- Mo on the Si site at the (101) twin boundary in MnP-type NiSi, with 0.99 solute atoms per square nanometre: r2SCAN (remark: a lower structure may exist) smallest distance between an molybdenum atom and any nickel atom 2.39 angstrom, smallest distance between an molybdenum atom and any silicon atom 2.74 angstrom, Bader charge q_B of the Mo impurity 0.81 e, normal expansion relative to the clean grain boundary 0.02 angstrom